First-principles data

Crystal, Space group, Case, experiment, Theory, Remark, Result
Ti-Pd compound Ti3Pd5, "P4/mmm, tetragonal", "+1.6% biaxial strain in the (110) plane, other dimensions held", -, DFT-r2SCAN, without LO-TO splitting, ω_max(Γ) 247 cm⁻¹
Sr-Ag-Ga-Sn compound SrAg2GaSn, "Imm2, orthorhombic", -, -, PET-OMAD-S (machine-learned potential), -, formation enthalpy -0.36 eV per atom
Zn4SSe2Te, "I-42m, tetragonal", -1% uniaxial strain along [001], -, DFT-PBEsol, doubtful, one-third of the trace of the high-frequency dielectric tensor 7.590; directionally averaged long-wavelength refractive index 2.755
BaRhZn2, R3m, on the lattice of BaRhCu2, -, DFT-HSE06, -, density of electronic states g(E) within roughly 0.2 eV on either side of the Fermi level 0.417 states/eV per atom; mean Fermi speed 4.622 10⁵ m/s
rubidium copper gold carbide Rb2CuAuC4, "Pmmm, orthorhombic", at 1 GPa, -, Hartree-Fock+SOC, "doubtful: the step to a band edge, which was taken from another method's bands, may not hold here", calculated lowest direct bandgap 9.201 eV
Pt-Ag compound PtAg2, "I4/mmm, tetragonal", -, -, SCAN, -, V/N 16.1 A^3/atom
Li-Ta-Ir-Ga compound LiTaIrGa, "F-43m, cubic", -, -, DFT-PBEsol, -, V/N 14.1 A^3/atom
Ag2TeF6, "R-3, rhombohedral", -, -, r2SCAN+D3(BJ), doubtful, directionally averaged hole effective mass (harmonic mean) 6.012 m_e
trigonal BaSi2, P-3m1, +1.2% uniaxial strain along [0001], -, PET-OMat-S (machine-learned potential), -, softest optical mode frequency at q = 0 (negative if unstable) 137.1 cm⁻¹
CrBa2SbO6, "Fm-3m, cubic", +0.75% biaxial strain in the (111) plane, -, DFT-r2SCAN, -, calculated energy gap 0.99 eV
YTaO4, P4/nbm, -, -, DFT-PBEsol, -, total (electronic + ionic) dielectric constant 30.7
Ag-Zn compound Ag2Zn3, "R-3m, rhombohedral", -, -, DFT-PBEsol, -, V/N 14.9 A^3/atom
PbGeSi, "C2/m, monoclinic", -, -, PET-OMat-S (machine-learned potential), without LO-TO splitting, ω_max(Γ) 387 cm⁻¹
francium cesium silver fluoride Fr2CsAgF6, "Fm-3m, cubic", -, -, DFT-r2SCAN, -, formation enthalpy -2.24 eV per atom
Ta-Mo-Ir compound Ta2MoIr, "Fm-3m, cubic", -, -, PET-MAD-S 1.6 (machine-learned potential), without LO-TO splitting, ω_max(Γ) 206 cm⁻¹
ZnPd5As, P4/mmm, on the lattice of MgPd5As, -, MACE-MPA-0 (machine-learned potential), -, softest optical mode frequency at q = 0 (negative if unstable) 76.83 cm⁻¹
Ba-Zn compound Ba2Zn3, "R-3m, rhombohedral", -, -, DFT-HSE06, -, calculated energy gap 0.00 eV
ScNbO4 (scandium niobate), "Cmc2_1, orthorhombic", +2.4% biaxial strain in the (001) plane, -, PET-MAD-S 1.6 (machine-learned potential), -, V/N 13.1 A^3/atom
Li2TiF6 (lithium hexafluorotitanate), "P-31m, trigonal", -, "a = 4.88, c = 4.55 Å (Li2ZrF6 type, high-pressure phase)", DFT-r2SCAN, -, length of lattice vector a 4.856 Å; c lattice constant 4.429 Å; volumetric mass density 3.227 g/cm³; average nearest-neighbor distance 1.908 Å; average distance from Li to its 6 nearest neighbors 2.009 Å
Nb-Sn-Pb compound Nb10SnPb, "C2/m, monoclinic", "-2.25% uniaxial strain along [100], other dimensions held", -, DFT-r2SCAN, -, density of electronic states g(E) within roughly 0.4 eV on either side of the Fermi level 0.777 states/eV per atom; energy difference ΔE with respect to the unstrained lattice 6.811 meV atom⁻¹; uniaxial stress (tension positive) -5.421 GPa
SrLaAgAl, F-43m, -, -, vdW-DF-cx, -, formation enthalpy -0.25 eV per atom
AgSc2P2O, "C2/m, monoclinic", -, -, DFT-PBEsol, -, density of electronic states g(E) within roughly 0.4 eV on either side of the Fermi level 0.124 states/eV per atom; GH 43.14 GPa; VRH Young's modulus 113.8 GPa; ν (Hill average) 0.319; vL (polycrystal) 5.773 km/s; transverse sound velocity vt of the polycrystalline aggregate 2.973 km/s
La6SbAs3Se2, "C2, monoclinic", on the lattice of Y6SbAs3Se2, -, DFT-PBEsol, -, calculated energy gap 0.00 eV
La-Ga-Zn compound LaGaZn, "C2/m, monoclinic", -, -, DFT-HSE06, -, formation enthalpy -0.62 eV per atom
Zn4Se3Te, "Pmm2, orthorhombic", +5.4% shear strain between [100] and [001], -, SOGGA11-X, -, calculated lowest direct bandgap 3.847 eV
indium aluminum sulfide InAlS2, "C2/c, monoclinic", -, -, PET-MAD-S 1.6 (machine-learned potential), -, softest optical mode frequency at q = 0 (negative if unstable) 24.86 cm⁻¹
Ca-Pt-Au-Al compound Ca2Pt5AuAl4, "Cmmm, orthorhombic", +1.5% uniaxial strain along [001], -, HSE12, doubtful, density of electronic states g(E) within roughly 0.4 eV on either side of the Fermi level 0.243 states/eV per atom; energy difference ΔE with respect to the unstrained lattice 2.937 meV atom⁻¹
Mg-Hf-Pd compound Mg2Hf2Pd, "I4/mmm, tetragonal", -, -, DFT-PBEsol, -, formation enthalpy -0.15 eV per atom
indium aluminum phosphide InAl2P3, "I-4m2, tetragonal", at 8 GPa, -, DFT-r2SCAN, -, V/N 20.4 A^3/atom
Ti2SSeTe2, "P3m1, trigonal", "-3.6% biaxial strain in the (0001) plane, other dimensions held", -, DFT-HSE06, -, density of electronic states g(E) within roughly 0.2 eV on either side of the Fermi level 0.319 states/eV per atom
NiAs-type IrSn, P63/mmc, -, -, BEEF-vdW, -, softest optical mode frequency at q = 0 (negative if unstable) 94.28 cm⁻¹
Cd6SSe4Te, "P3m1, trigonal", -, -, Stillinger-Weber (force field), -, V/N 28.1 A^3/atom